How well do first-principles methods describe apatite-type Ba5Os3O15Cl?

Density
- calculated, DFT-r2SCAN: 6.24 g/cm³
- experiment: 6.29 g/cm³ (apatite)